First-principles data

crystal; space group; system; functional; result; lab value
HfZr2CN2; P-3m1; neutral Zr monovacancy, 24-atom cell; DFT (r2SCAN); density of states within about 0.4 eV of the Fermi level 0.151 states/eV per atom; -
zinc-blende GaP; -; -; GFN1-xTB (tight binding); bulk modulus 69 GPa; bulk modulus = 88 GPa (293 K)